{"compound": "InGaZnO4 in a low-density amorphous state at 5.24 g/cm³", "system": "O atom (bonded to 2 In and 1 Ga; 3.83 Å from the defect) at interstitial H (charge +1; as a hydroxyl; nearest metals Zn at 2.4 Å, Zn at 2.4 Å, Zn at 2.7 Å, In at 2.8 Å and Ga at 2.9 Å)", "method": "r2SCAN meta-GGA", "remark": "not checked against measurements; a learned potential made the glass; includes a lasting rearrangement of the glass; without the cell's charged background, about 0.2 eV higher per unit of positive charge; with the core hole its sign may differ", "initial-state O 1s core-level shift (CLS) from the mean O binding energy in the defect-free film [eV]": -0.24, "O 1s BE shift (initial state only, same atom, defective minus pristine) [eV]": 0.09}
{"compound": "fluorinated bixbyite In2O3(111) with 3.4 F/nm²", "system": "ligand transfer F* + AlCl(CH3)2 → CH3* + AlFCl(CH3), which hands CH3 to a top In atom (originally bonded to 3 O and 3 F; already with 2 CH3 in place of as many F; already 2.7 Å from its original site), 1.78 nm² cell", "method": "r²SCAN+rVV10", "remark": "not checked against measurements; the reagent may bind far more strongly at the surface's O", "E_ads before reaction (negative = bound) [eV]": -2.53}
{"compound": "tantalum mononitride (TaN)", "space_group": "Fm-3m", "system": "(111) facet, 17.8 Å slab, cut between atomic planes 1.27 Å apart, with Ta outermost on one side and N on the other, reconstructed in a cell of 3.11 × 5.38 Å", "method": "r2SCAN meta-GGA", "remark": "in r2SCAN the structure is unstable, or nearly so, even before it's strained; may depend on the slab's thickness; the slab may have begun to change phase, so it may depend on the thickness; the clean faces are a reconstruction, which may need heat to form; the slab has begun to turn into another phase", "E_vac − EF (on the side cut with Ta outermost) [eV]": 4.9, "E_vac − EF (on the side cut with N outermost) [eV]": 4.7}
{"compound": "gaseous Mo(SiHCl2)I3", "method": "r²SCAN-D4//ωB97X-D3(BJ)", "remark": "the singlet is spin-contaminated, so the true gap may be twice this", "energy of the singlet state with respect to the triplet state [kJ mol⁻¹]": 35.2}
{"compound": "NH-terminated TiN(111) (1 ML of NH on the sites of the next N layer)", "system": "Hf atom (bonded to 4 O, and to 3 N of the surface) of intact adsorbed Hf(OMe)4, coverage 1.08 per nm²", "method": "r²SCAN ΔSCF on r²SCAN+rVV10 geometries", "remark": "its lab check passed, but had no case like this; an idealized termination; its calibration, in a metal, may not carry over; less sure for a transition metal in a compound", "Hf 4f7/2 core-level binding energy (CLBE, Fermi-level reference, aligned to one measured peak) [eV]": 15.94}
{"compound": "amorphous oxide of Ga and Zn in the atomic ratio 5:1", "system": "Ga atom (with a share of the trapped electrons; neighbours O at 1.91, 1.92, 2.10 and 2.17 Å; nearest metal Ga at 2.40 Å; 4.66 Å from the defect) at interstitial H (charge -1; as a hydroxyl; nearest metals Ga at 2.3 Å, Ga at 2.4 Å, Ga at 2.4 Å, Zn at 2.7 Å and Ga at 3.1 Å)", "method": "HSE06 on r²SCAN geometries", "remark": "such values missed their lab check; a learned potential made the glass; metals trap two of the electrons; includes a lasting rearrangement of the glass", "C_Q(⁷¹Ga) [MHz]": -32.3, "quadrupole asymmetry parameter η": 0.28}
{"compound": "ScPtGa", "space_group": "Pnma", "system": "(111) top surface, current in that plane and perpendicular to [1-10], single crystal with fully diffuse surfaces", "method": "r²SCAN + a Boltzmann size-effect model", "remark": "not checked against measurements; its bulk resistivity comes from a calculation that missed its lab check", "295 K resistivity of a square nanowire, 5 nm × 5 nm cross-section [μΩ·cm]": 83.7, "295 K resistivity of a square nanowire, 10 nm × 10 nm cross-section [μΩ·cm]": 60.2, "295 K resistivity of a square nanowire, 20 nm × 20 nm cross-section [μΩ·cm]": 48.8}
{"compound": "amorphous Ga-Zn oxide (Ga:Zn = 1:1)", "system": "Zn atom (bonded to 4 O; 3.86 Å from the defect) at an O vacancy (charge 0; the missing O was bonded to 2 Ga and 1 Zn; nearest metals Ga at 1.5 Å, Ga at 1.6 Å, Zn at 2.3 Å, Zn at 3.3 Å and Ga at 3.6 Å)", "method": "r2SCAN meta-GGA", "remark": "not checked against measurements; a learned potential made the glass; with the core hole its sign may differ", "initial-state Zn 1s core-level shift (CLS) from the mean Zn binding energy in the defect-free film [eV]": 0.18, "Zn 1s BE shift (initial state only, same atom, defective minus pristine) [eV]": 0.20}